transition-state theory on ωB97M-V//r²SCAN+rVV10 (no better than guessing on published processes) gives the initial uptake of dicarbonyl(methylcyclopentadienyl)(nitrosyl)molybdenum with no inhibitor on Si(100)-(2×1) surface with two H per dimer (one on each atom) versus an amorphous SiO$_2$ surface with 4.1 OH sites per nm² (precursor partial pressure 10 Pa) (remark: r2SCAN+rVV10 missed its lab check on sticking probabilities; first steps on ideal surfaces, not a film's selectivity; one patch of a glass that a learned potential made; the slab has a lower form; this approach missed its lab check on selectivity) a log10 uptake rate ratio (H-terminated Si/SiO$_2$) at 150 °C of -3.2, a log10 uptake rate ratio (H-terminated Si/SiO$_2$) at 250 °C of -2.4 and a log10 uptake rate ratio (H-terminated Si/SiO$_2$) at 350 °C of -1.9.